Simulation summary

Compound & Symmetry & Method & Band center ε_3p − E$_{VBM}$ of occupied S states [eV] \\
\hline
Al$_2$CuAgS$_4$ & I$\bar{4}$2m & r²SCAN & -3.98 \\